Simulation summary

Q: What does TASK give for an As vacancy near the interface of Al2O3 on cation-terminated In0.5Ga0.5As(001) (7.9 Å into the In0.5Ga0.5As from interface 2, the lower cation-terminated (001) face of In0.5Ga0.5As against Al2O3, at a site bonded to 2 Ga + 2 In) (remark: one site in one model; one charge is only metastable; the defect moves or rebonds away from this site; includes a wider rearrangement of the stack; not converged with the cell's size; the same calculation in HSE06 missed its lab check)?
A: The transition level above valence band of In0.5Ga0.5As (-2/-3) is 0.98 eV.